With r²SCAN-D4//ωB97X-D3(BJ), we obtain for the gas-phase dissociative ionization e⁻ + SBr → S + Br⁺ + 2 e⁻ (remark: not checked against measurements) a 0 K thermochemical limit for the reaction of 14.50 eV.

With r²SCAN-D4//ωB97X-D3(BJ), we obtain for SiH(OH)2⁺ formation from gas-phase SiH2(OH)2 (e⁻ + SiH2(OH)2 → SiH(OH)2⁺ + H + 2e⁻) (remark: not checked against measurements) a 0 K thermochemical limit for the reaction of 10.79 eV.